First-principles data

1. amorphous HfO2 surface bearing 6.7 OH groups per nm², reaction O-H* + Hf(NMe2)4 → O-Hf(NMe2)3* + HNMe2 (Hf(NMe2)4 = tetrakis(dimethylamido)hafnium) at a full inhibitor layer of 1-octanethiol (bound by OctSH + OH* → C8H17S* + H2O; 4.2 per nm²), less one molecule per cell,, 1.19 nm² cell: r2SCAN+rVV10 (remark: not checked against measurements; an unconfirmed saddle; one patch of a glass that a learned potential made) TS energy relative to separated reactants 1.00 eV, activation energy Ea referenced to the adsorbed state 1.73 eV, shift of the transition-state energy by the inhibitor, inhibited less uninhibited surface, each at its best site 3.06 eV